compound & system & theory & remark & result \\
\hline
amorphous layers of HfO₂ and SiO₂ between TiN(001) contacts with 1.7 × 10¹⁴ cm⁻² of additional oxygen & added O atom (bonded to 1 Ti at 1.70 Å and 1 Si at 1.81 Å with an angle of 160°; 2.0 Å into the amorphous SiO2 from the electrode's outer plane) at interstitial O (2.0 Å into the amorphous SiO2 from the electrode's outer plane) in a stack & LAK ΔSCF on r²SCAN geometries & atoms' shifts narrowly missed their lab check; one small model of the interface; the shift's zero is unsure by a few tenths of an eV; includes this model's interface dipole & O 1s CLS vs. the mean BE 3–5.5 Å from the metal in defect-free a-HfO₂ -1.80 eV \\
α-cristobalite SiO2(101) with 4.9 single silanols per nm² & O atom (in CHCl3MoO2; bonded to C and Mo; accepting an H bond from O; one of 2 alike) of the adsorbed product of the step O-MoCl4* + HCOOH → O-MoCl3(O2CH)* + HCl (earlier: MoCl5 binds at O-H and loses Cl as HCl), coverage 0.61 per nm² & PBEsol ΔSCF on r²SCAN+rVV10 geometries & not checked against measurements; the product may have lower forms & ΔBE(O 1s) vs. O bonded to C in HCOOH(g) -0.19 eV \\
beta-gallium sesquioxide & Ge_Ga-V_Ga complex, charge -2, on the Ga site with 4 O at 1.84 to 1.87 Å, atom: O with 2 Ga at 1.84 to 1.93 Å and 1 Ge at 1.94 Å, 1.8 Å from the defect & r²SCAN ΔSCF & such values missed their lab check & O 1s XPS chemical shift vs. the equivalent site in the defect-free crystal -1.01 eV; O 1s core-level binding energy shift relative to the average over O sites in the perfect crystal -0.89 eV; initial-state contribution to the O 1s core-level shift relative to the same site in the perfect crystal -0.92 eV; screening contribution to the O 1s binding-energy shift with respect to the corresponding site in the pristine crystal -0.09 eV \\
amorphous La2O3 on amorphous HfO2 & O atom (bonded to 4 Hf at 2.14 to 2.33 Å; 3.1 Å into the amorphous HfO2 from the interface) in a stack & HSE06 ΔSCF & atoms' shifts narrowly missed their lab check; one small model of the interface; includes this model's interface dipole & O 1s core-electron binding energy shift (ΔCEBE), with the a-La₂O₃ interior average set to zero 1.33 eV \\
amorphous Ga-Zn oxide (Ga:Zn = 1:5) & O atom (of a hydroxyl; neighbours Zn at 2.05 Å (which has 4 O), Zn at 2.06 Å (3 O), Zn at 2.22 Å (4 O); H at 0.975 Å; 0.98 Å from the defect) at an O vacancy holding two H (charge +2; as one H on metal and a hydroxyl; the missing O was bonded to 4 Zn; nearest metals Zn at 2.1 Å, Zn at 2.2 Å, Zn at 2.3 Å, Zn at 2.8 Å and Zn at 3.7 Å) & LAK ΔSCF on r²SCAN geometries & a learned potential made the glass; without the cell's charged background, about 0.2 eV higher per unit of positive charge & O 1s core-level binding energy shift relative to the O average in the defect-free film 1.72 eV \\
OH-terminated amorphous HfO₂ (6.7 OH nm⁻²) & O atom (bonded to H and O; accepting an H bond from O, donating an H bond to O) of intact adsorbed H2O2, areal coverage of 0.84 per square nanometer & PBEsol ΔSCF on r²SCAN+rVV10 geometries & not checked against measurements; one small patch, and a learned potential made the glass; less sure, as electrons probably drifted into a level that the hole pulls down & O 1s XPS chemical shift vs. O bonded to both H and O in the free H₂O₂ molecule -3.11 eV \\
clean (-111) face of ZrO₂ in the monoclinic phase & O atom (bonded to H and C, and to Zr of the surface) of intact adsorbed HCOOH, areal coverage of 0.75 per square nanometer & HSE06 ΔSCF on r²SCAN+rVV10 geometries & not checked against measurements; at best metastable, as a reacted form is lower & O 1s BE shift (ref. O bound to H and C in HCOOH gas) -2.20 eV \\
clean Ru(0001) & O atom (bonded to C and Si, and to Ru of the surface) of intact adsorbed SiMe3(OMe), areal coverage of 0.99 per square nanometer & PBEsol ΔSCF on r²SCAN+rVV10 geometries & not checked against measurements & core-level O 1s binding-energy shift (relative to O bonded to C and Si in gaseous SiMe3(OMe), after adding the adsorbate-free surface's work function) 0.03 eV \\
amorphous InGaZnO₄ generated with a cooling rate of 270 K/ps & O atom (neighbours Ga at 1.91 Å (which has 5 O), Ga at 1.91 Å (5 O), In at 2.20 Å (5 O); 3.59 Å from the defect) at an O vacancy holding one H (charge -1; as H on metal; the missing O was bonded to 2 In and 1 Ga; nearest metals Zn at 1.5 Å, In at 1.9 Å, Zn at 2.1 Å, Zn at 2.6 Å and Ga at 3.0 Å) & HSE06 ΔSCF on r²SCAN geometries & not checked against measurements; a learned potential made the glass; metals trap two of the electrons, and in HSE06 such forms are almost never as stable as charge +1; includes a lasting rearrangement of the glass; without the cell's charged background, about 0.2 eV higher per unit of positive charge & O 1s core-level binding energy shift relative to the O average in the defect-free film -0.23 eV \\
Si₀.₅Ge₀.₅(100)-(2×1):H with one H per dimer atom & O atom (in OH; bonded to H, and to Si of the surface; one of 2 alike) of reacted H2O2 (split into 2 × OH (on Si)), areal coverage of 0.82 per square nanometer & r²SCAN ΔSCF on r²SCAN+rVV10 geometries & not checked against measurements; one random arrangement of the alloy; other products may be lower & O 1s XPS chemical shift vs. O bonded to both H and O in the free H₂O₂ molecule -4.20 eV; initial-state part of the O 1s shift (relative to O bonded to H and O in gaseous H2O2) -1.30 eV; final-state (screening) part of the O 1s shift (relative to O bonded to H and O in gaseous H2O2) -2.90 eV \\
amorphous HfO2 between TaN(001) electrodes with 4.8 more O per nm² & O atom (bonded to 3 Hf at 2.00 to 2.13 Å; 2.4 Å from the defect's centre; 4.1 Å into the amorphous HfO2 from the electrode's outer plane) at interstitial O (2.2 Å into the amorphous HfO2 from the electrode's outer plane) in a stack & LAK ΔSCF on r²SCAN geometries & atoms' shifts narrowly missed their lab check; one small model of the interface; the stack has a lower, rebuilt form & change in the same atom's O 1s binding energy on introducing the defect -0.32 eV \\
amorphous indium gallium zinc oxide with an atomic ratio of In:Ga:Zn = 1:3:2 & O atom (neighbours Ga at 1.88 Å (which has 5 O), In at 2.10 Å (5 O), In at 2.18 Å (6 O)), quenched sample no. 3, free of defects & LAK ΔSCF on r²SCAN geometries & not checked against measurements; a learned potential made the glass & O 1s core-level binding energy shift relative to the O average in the defect-free film -0.13 eV \\